Computed values

Mo2VSe4Te2 (space group P3m1)
functional: optPBE-vdW
remark: doubtful: it includes the strain energy of another functional's geometry
formation energy: -0.49 eV/atom

tetragonal Y5AgSe8 (space group I-4)
functional: rev-vdW-DF2
remark: doubtful: it includes the strain energy of another functional's geometry
formation energy: -1.72 eV/atom

tetragonal K5AgO2Te (space group P4/mmm)
functional: r²SCAN
formation energy: -1.15 eV/atom

monoclinic In8Al2As8BiSb (space group Pm)
functional: r²SCAN+rVV10
remark: doubtful: it includes the strain energy of another functional's geometry
formation energy: -0.31 eV/atom